MnBiO3 (space group No. 99) by r2SCAN+rVV10 → ΔHf -1.69 eV/atom